vdW-DF-C09 run on MoO4Zn (C2/c, No. 15), freestanding sheet, thickness 1 layer finished: cleavage energy = 0.56 J/m2
hybrid DFT (HSE06) run on Ir2LaTa2 (I4/mmm, No. 139) finished: bulk modulus = 164 GPa
DFT-PBEsol run on CoNb2 (I4/mcm, No. 140), (101) surface, 9.6 Å thick layer finished: work function = 4.18 eV
DFT (r2SCAN) run on Al5InN3P3 (P3m1, No. 156), point defect N_i[0], simulation box of 48 atoms finished: largest shift of a host atom = 1.746 Å